Simulation summary

r2SCAN+rVV10 predicts that a shorted capacitor of polar (Pca21) Hf0.5Zr0.5O2 (111) between Ru(0001) electrodes (6 cation planes thick, ordered alloy, hcp Ru strained to fit the film, abrupt single-domain model, polarization counted from cubic fluorite, polarized from bottom to top, with one added O atom just above cation plane 5 from the bottom (by its place in the cubic fluorite), one per 45 Å², neutral cell, planes counted from the interface that the polarization points away from) (remark: not checked against measurements) has an average Bader charge of the cations in cation plane 1 of 2.57 e, an average Bader charge of the cations in cation plane 2 of 2.67 e, an average Bader charge of the cations in cation plane 3 of 2.67 e, an average Bader charge of the cations in cation plane 4 of 2.67 e, an average Bader charge of the cations in cation plane 5 of 2.66 e and an average Bader charge of the cations in cation plane 6 of 2.51 e.